crystal; symmetry; system; method; remark; log₁₀(N_vac/N_host) for a trapped O fraction of 0.5 at T = 100 °C; log₁₀(N_vac/N_host) for a trapped O fraction of 0.5 at T = 400 °C; log₁₀(N_vac/N_host) for a trapped O fraction of 0.5 at T = 800 °C
titanium silicocarbide; P63/mmc; O trapped at a vacancy of Ti, most stable of the nonequivalent Ti vacancy sites; PBEsol on rescaled r2SCAN geometries; "not checked against measurements; the lowest interstitial has a host atom off its site, which may take a high barrier to reach; the lone vacancy reconstructs, with one Si atom moved from its own site to a site of Ti"; -17.9; -9.9; -6.2